We ran transition-state theory on HSE06-D3(BJ)//r²SCAN+rVV10 on the reaction O-H* + RuO4 → O-RuO3(OH)* at a full inhibitor layer of butylphosphonic acid (bound by BuPO3H2 + OH* → PC4H10O3* + H2O; 3.4 per nm²) on amorphous SiO2 with 4.1 OH per nm² (1.45 nm² cell, gas at 10 Pa) (remark: not checked against measurements; one patch of a glass that a learned potential made; the product can fall back, so it assumes a further step that takes 1 s; the slab has a lower form; with estimated vibrations) and found that its log₁₀ of the net reaction rate per surface site (s⁻¹) at 150 °C, side reactions ignored is -33.3, its log₁₀ of the net reaction rate per surface site (s⁻¹) at 250 °C, side reactions ignored is -29.2 and its log₁₀ of the net reaction rate per surface site (s⁻¹) at 350 °C, side reactions ignored is -26.5.

When the reaction Ru(tmm)(CO)3 → Ru(tmm)(CO)2* + CO (Ru(tmm)(CO)3 = tricarbonyl(trimethylenemethane)ruthenium) at a full inhibitor layer of aniline (bound by aniline + OH* → C6H6N* + H2O; 4.2 per nm²) on amorphous HfO2 with 6.7 OH per nm² (1.19 nm² cell, gas at 10 Pa) is calculated with transition-state theory on HSE06-D3(BJ)//r²SCAN+rVV10 (remark: not checked against measurements; a surface atom is drawn up, over an unknown barrier; from a constrained structure, not a true saddle; one patch of a glass that a learned potential made; the final products' energy is unknown; with estimated vibrations), the log₁₀ of the net reaction rate per surface site (s⁻¹) at 150 °C, side reactions ignored is -39.4, the log₁₀ of the net reaction rate per surface site (s⁻¹) at 250 °C, side reactions ignored is -31.9 and the log₁₀ of the net reaction rate per surface site (s⁻¹) at 350 °C, side reactions ignored is -26.9.